DFT results

DFT-PBEsol predicts that orthorhombic Cd$_{3}$CaO$_{2}$S$_{2}$ [Pmm2, No. 25] has an E$_{form}$ of -1.25 eV atom⁻¹.
DFT-r2SCAN predicts that tetragonal Ta-Os-Ru compound Ta$_{12}$Os$_{3}$Ru [I4/mmm, No. 139] has an E$_{form}$ of -0.32 eV atom⁻¹.
rVV10 predicts that monoclinic GaIn$_{5}$Se$_{3}$S$_{3}$ [Cm, No. 8] has an E$_{form}$ of -0.55 eV atom⁻¹.
DFT-r2SCAN gives monoclinic Cu$_{6}$Ba$_{3}$SiGe$_{2}$ [C2/m, No. 12] an E$_{form}$ of -0.29 eV atom⁻¹.
PET-OMat-S (machine-learned potential) gives tetragonal Cd$_{5}$Se$_{4}$Te [I$\bar{4}$, No. 82] an E$_{form}$ of -0.59 eV atom⁻¹.
r2SCAN+D3(BJ) gives hexagonal Ca-In-Bi compound CaIn$_{2}$Bi$_{2}$ [P6$_{3}$/mmc, No. 194] an E$_{form}$ of -0.43 eV atom⁻¹.
r2SCAN+D4 gives hexagonal sodium beryllium antimonide NaBeSb [P6$_{3}$/mmc, No. 194] (remark: doubtful: it includes the strain energy of another functional's geometry) an E$_{form}$ of -0.29 eV atom⁻¹.
r2SCAN+D3(BJ)-ATM gives Ca2ScSbO6 [P21/c] an E$_{form}$ of -3.02 eV atom⁻¹.